At the harmonic transition-state theory on RPBE//rev-vdW-DF2 level, the reaction Ir(hfac)(CO)2* → Ir(hfac)(CO)* + CO* on Ir(211) precovered with 5.5 CH3 per nm² (1.82 nm² cell, hfac: hexafluoroacetylacetonate) (remark: the saddle has no imaginary mode on a rigid slab; may be too fast, as any rise to the separated fragments isn't counted) shows a log10(s$_r$) at 300 °C, with s$_r$ the reactive sticking coefficient without blocking by the layer of -14.9.
At the harmonic transition-state theory on r2SCAN+rVV10//rev-vdW-DF2 level, the reaction Ru(EtCp)(dmpd)* → Ru(EtCp)* + dmpd* on Ru(10-15) precovered with 5.9 CO per nm² (1.69 nm² cell, dmpd: 2,4-dimethylpentadienyl) (remark: the same calculation in rev-vdW-DF2 missed its lab check on clean surfaces' barriers; the barrier may be too high, as the path starts above the reactants' lowest state; any barrier to entering the layer is left out; only an estimate, as no saddle converged; may be too fast, as any rise to the separated fragments isn't counted) shows a log10(s$_r$) at 300 °C, with s$_r$ the reactive sticking coefficient without blocking by the layer of 0.0.
At the harmonic transition-state theory on r2SCAN+rVV10//rev-vdW-DF2 level, the elementary step CH$_3$OH* → CH$_3$O* + H* on EtCp-covered Rh(111) (1.9 EtCp nm⁻²) (supercell area of 1.57 nm²) (remark: the same calculation in rev-vdW-DF2 missed its lab check on clean surfaces' barriers; any barrier to entering the layer is left out; the slab's lower magnetic state isn't used) shows a log10(s$_r$) at 300 °C, with s$_r$ the reactive sticking coefficient without blocking by the layer of -2.7.
According to harmonic transition-state theory on optB88-vdW//rev-vdW-DF2, the reaction HCOOH* → HCO* + OH* on Mo(321) precovered with 3.6 N(CH3)2 per nm² (1.11 nm² cell) (remark: the same calculation in rev-vdW-DF2 missed its lab check on clean surfaces' barriers; any barrier to entering the layer is left out; only an estimate, as no saddle converged) has a log10(s$_r$) at 300 °C, with s$_r$ the reactive sticking coefficient without blocking by the layer of 0.0.